Simulation summary

compound; case; theory; remark; result
freestanding (110)-oriented tetragonal HfO2 (P42/nmc) thin film with a thickness of 8 cation layers; indexed on a 3.6 × 3.6 × 5.2 Å cell, with 2 × (O replaced by 2 F) on each face per 26 Å² cell; r2SCAN+rVV10; "not checked against measurements; it may have no barrier to the lower form; only metastable; the k-mesh can miss a band edge"; "electron affinity χ referenced to the bulk CBM on the side with the higher vacuum level 3.02 eV; electron affinity χ of the lower-E_vac face, referenced to the bulk conduction band minimum 2.99 eV"
freestanding corundum-type Al2O3 (α phase, R-3c) nanosheet with (11-20) faces and a thickness of 6 cation layers; indexed on a 4.8 × 4.8 × 13.0 Å cell, with 1 H2O taken up on each face per 36 Å² cell; r2SCAN+rVV10; "not checked against measurements; sensitive to the arrangement of H; the k-mesh can miss a band edge"; EA (bulk band edge, mean of both faces) -0.17 eV
unsupported 5-cation-layer (111) slab cleaved from ferroelectric o-Hf0.5Zr0.5O2 (Pca21); polar axis c, Hf and Zr in alternate planes, with 2 H2O taken up on each face and 1 × (H⁺ taken off on the positive face and H⁺ added on the negative face) per 45 Å² cell; r2SCAN+rVV10; "not checked against measurements; sensitive to the arrangement of H; the k-mesh can miss a band edge"; "electron affinity of the P+ face measured from the bulk E_C 1.65 eV; electron affinity (EA) based on the bulk conduction band edge, on the face with negative polarisation charge 1.71 eV"
free-standing slab model of the anatase (I41/amd) TiO2 (100) surface containing 4 cation layers; bare; one-shot HSE06 on r2SCAN+rVV10 orbitals and geometries; "not checked against measurements; one-shot gaps come out too wide in this compound; the k-mesh can miss a band edge"; EA (bulk band edge, mean of both faces) 3.93 eV
unsupported (111) nanosheet comprising 5 cationic layers of m-ZrO2 (P21/c); with 4 × (O replaced by NH) on each face per 49 Å² cell; one-shot HSE06 on r2SCAN+rVV10 orbitals and geometries; "not checked against measurements; sensitive to the arrangement of H; the k-mesh can miss a band edge"; EA (bulk band edge, mean of both faces) 1.02 eV
freestanding (110)-oriented cubic fluorite CeO2 (Fm-3m) film 9 cation layers thick; bare; one-shot HSE06 on r2SCAN+rVV10 orbitals and geometries; "not checked against measurements; one-shot gaps come out too wide in this compound; the k-mesh can miss a band edge"; EA (bulk band edge, mean of both faces) 1.60 eV